Calculated properties

the reaction (CH3)3CNH2* → CH3C(CH2)(CH3)NH2* + H* on Ru(0001) precovered with 7.9 CO per nm², 1.02 nm² cell
functional: optB88-vdW//rev-vdW-DF2
remark: the same calculation in rev-vdW-DF2 missed its lab check on clean surfaces' barriers; any barrier to entering the layer is left out
energy of the activated complex relative to the reactant in the gas phase: -1.09 eV

HCOOH* → HCO* + OH* step on acac-precovered Ir(211) (1.6 acac nm⁻²), 1.82 nm² cell, acac: acetylacetonate
functional: rev-vdW-DF2
remark: this method missed its lab check on clean surfaces' barriers; the layer has a lower arrangement that the search missed; counts from the reactant's rearranged layer; the top may be too high, as its layer is in a higher form than the reactant's; the search may have missed a lower arrangement of the layer; any barrier to entering the layer is left out
energy of the activated complex relative to the reactant in the gas phase: -0.33 eV

the reaction Rh(acac)(cod)* → Rh(cyclo[CCH2CH2CHCHCH2CH2CH])(acac)* + H* on Rh(211) precovered with 5.6 CH3 per nm², 1.78 nm² cell, acac: acetylacetonate, cod: 1,5-cyclooctadiene
functional: RPBE//rev-vdW-DF2
energy of the activated complex relative to the reactant in the gas phase: 3.81 eV

AlH$_3$(N(CH$_3$)$_3$)(a) → AlH$_3$(a) + N(CH$_3$)$_3$(a) over Mo (110) at a Br precoverage of 5.3 per nm², surface cell area 1.12 nm²
functional: RPBE//rev-vdW-DF2
remark: the layer rearranges into a higher form than its reference, and a lower one may exist; only an estimate, as no saddle converged
energy of the activated complex relative to the reactant in the gas phase: -0.25 eV